Calculated properties

O6 Sn1 Ti2 (P$\bar{3}$1m) by r²SCAN+rVV10 -> mass density 5.36 g/cm³, energy relative to competing phases 39 meV per atom, cohesive energy 6.24 eV/atom
Bi3 Nb12 O36 Re1 (10$\bar{2}$) (P1) by DFT-r2SCAN (remark: may be polar) -> specific surface energy 0.78 J m⁻²